According to r2SCAN with HSE06 band edges + a hydrogenic model with r2SCAN's band mass, a bromine dopant on an oxygen site (Br_O) in rutile germanium dioxide (P42/mnm, tetragonal) (under the most favourable growth conditions for the dopant, Δμ_Br = -1.08 eV and Δμ_O = -2.73 eV relative to the elemental phases) (remark: not converged with the cell's size; not checked against measurements) has an energy of formation for net charge 0 with the electron chemical potential at the VBM of 6.87 eV.
At the optB88-vdW//rev-vdW-DF2 level, the reaction SiH4* + Br* → SiH3* + HBr* on Si-terminated C54-TiSi2(111) precovered with 8.8 Br per nm² (in-plane cell area 1.36 nm²) (remark: not checked against measurements; the surface itself rearranges; the layer rearranges into a lower form than its reference; an adsorbed state may be short-lived; the layer has a lower arrangement that the search missed; the search may have missed a lower arrangement of the layer; may include a further rebuilding of the surface; the layer is metastable) shows a surface reaction energy ΔE, each adsorbate in its own cell of 1.45 eV.
At the PBEsol + Landauer transport level, the (221)/[1-10] STGB in C11b WSi2 (remark: the same calculation in r2SCAN missed its lab check on pure metals' clean boundaries; sensitive to the cell, as the crystal has few channels) shows an ASR (area-specific resistance) of 17.3 fΩ m², a ⟨R⟩, average electron reflection probability of 71.0 % and a specific Landauer conductance (per unit area) of 0.04111 ×10¹⁵ S/m².
According to HSE, an iron dopant on an indium site (Fe_In) in c-indium oxide (on In bonded to 6 O at 2.19 Å on average, magnetization 4 μB per cell at charge +1 and 5 μB per cell at charge 0) (remark: such values missed their lab check) has an E(q = +1, Req of q = 0) − E(q = +1, Req of q = +1) of 0.79 eV, a S (q = +1, from the q = 0 geometry) of 19, an effective phonon energy at charge +1, +1/0 configuration coordinate of 35 meV, an E(q = 0, Req of q = +1) − E(q = 0, Req of q = 0) of 1.08 eV, a S (q = 0, from the q = +1 geometry) of 27 and an effective phonon energy at charge 0, +1/0 configuration coordinate of 37 meV.
At the PBEsol ΔSCF on r2SCAN+rVV10 geometries level, a Cl atom (bonded to Mo, and to 2 Ru of the surface; one of 2 alike) of intact adsorbed MoO2Cl2 on bare Ru(0001) surface (adsorbate coverage of 0.99 per nm²) (remark: its lab check passed, but had no case like this; partly dissociated, with a bond stretched by over 18%; at best metastable, as a reacted form is lower) shows a BE(Cl 2p3/2) relative to the Fermi edge with single-line experimental calibration of 198.84 eV.
According to r²SCAN, an In atom (with a share of the trapped electrons; neighbours O at 2.14, 2.21, 2.30 and 2.42 Å; nearest metal Zn at 2.61 Å; 4.13 Å from the defect) at an O vacancy holding one H (charge -1; as H on metal; the missing O was bonded to 1 Ga and 2 Zn; nearest metals Ga at 1.6 Å, Zn at 2.4 Å, Zn at 2.8 Å, Zn at 3.3 Å and Ga at 3.3 Å) in low-density a-InGaZnO4 model with ρ = 5.53 g·cm⁻³ (remark: such values missed their lab check, which had only other elements; a learned potential made the glass; metals trap two of the electrons, and in HSE06 such forms are almost never as stable as charge +1) has an indium-115 quadrupolar coupling C_Q of -241 MHz and an asymmetry parameter η of the electric field gradient tensor of 0.07.
According to r2SCAN on r2SCAN+rVV10 geometries, a substrate-free ZrO2 film 6 cation layers thick, cut parallel to the (110) plane of the tetragonal P42/nmc crystal (-1.5% biaxially strained bare slab, indexed to a 3.6 × 3.6 × 5.2 Å cell) (remark: not checked against measurements) has an E_bulk(parent crystal, same strain) − E_bulk(monoclinic P21/c, unstrained) of 109.1 meV per cation.
According to scalar-relativistic r2SCAN, the Ag + Au system (two neutral atoms in free space) (lowest-lying state found, rV(r)/(Z_1Z_2) in atomic units) (remark: not checked against measurements) has a φ(r = 0.4 Å) of 0.0616, a φ(r = 0.45 Å) of 0.0482, a φ(r = 0.5 Å) of 0.0384, a φ(r = 0.6 Å) of 0.0254, a φ(r = 0.7 Å) of 0.0170 and a φ(r = 0.8 Å) of 0.0114.